fourth intermediate in the aqueous cleavage of the Si-N bond of Si(NH2)2F-NHSiH3 (a cluster model of silicon nitride) by water (helped by HF), 3 further explicit waters, etchant at 1 mol/L, associative path; at this point: adduct by B3LYP-D4/C-PCM => Si–N distance to the leaving group 1.766 Å